Calculated properties

Task: estimate the HSE06 result for a La(Ba) center (14-fold site) in Ba₅P₄ (Cmce, no. 64) (substitution level 1/20).
Answer: calculated maximum gap around the Fermi energy 0.774 eV, calculated occupied-unoccupied gap 0.615 eV, total magnetization of the cell 1 μ_B and maximum local spin moment 0.271 μ_B

Task: estimate the r2SCAN result for a neutral V(Sc) center (next to 1 Bi, 2 Ge and 3 Te) in BiGe₃Sc₈Te₄ (R3̄m, no. 166) (32 atoms per supercell).
Answer: mean outward relaxation of the nearest neighbours around the defect -0.031 Å and displacement d_max of the most displaced host atom 0.270 Å

Task: estimate the r2SCAN+D3(BJ)-ATM result for Al₂La₃O₉Ti (Cmmm, no. 65).
Answer: density of electronic states g(E) within roughly 0.4 eV on either side of the Fermi level 0.188 states/eV per atom, spin polarization near EF 58.14 % and maximum local spin moment 0.585 μ_B

Q: What does HSE06 give for Al₂Ga₆P₇Sb (P1, no. 1)?
A: The calculated maximum gap around the Fermi energy is 1.489 eV and the calculated occupied-unoccupied gap is 1.489 eV.

Q: What does vdW-DF2 give for an Al(Zn) center (site 3 of 5) in AgBa₂Zn₇ (P4̄m2, no. 115) (substitution level 1/28) (remark: doubtful: it includes the strain energy of another functional's geometry)?
A: The ΔE_sub is -0.03 eV.

Task: estimate the mBEEF result for the (100) surface of Mg5STe4 (I-4m2) (4.5 Å film) (remark: doubtful: it includes the strain energy of another functional's geometry).
Answer: E_surf 0.33 J/m^2

Task: estimate the r2SCAN result for CFeMgNi₂ (P4/mmm, no. 123) (remark: doubtful).
Answer: V/N 11.2 Å³/atom

Task: estimate the r2SCAN result for a neutral V(Ge) center (site 1 of 3) in Ge₅La₂Pd₃ (C2/c, no. 15) (40 atoms per supercell, pure elements as reference).
Answer: energy of formation 1.04 eV

Q: What does r2SCAN give for As₈Be₂Cd₂Pb₃Sn (C2, no. 5)?
A: The formation energy from the elements is -0.11 eV atom⁻¹.

Q: What does PBEsol give for a Nb(Sc) center in Co₂ScTi (P4/mmm, no. 123) (substitution level 1/8)?
A: The ΔE_sub is 0.86 eV.

Q: What does HSEsol give for Ag₂Au₂Ga (C2/c, no. 15)?
A: The calculated band-gap energy is 0.00 eV.

Q: What does LDA give for a sheet of NbS₅V (P2₁/m, no. 11) (2-layer stack)?
A: The work function is 4.99 eV.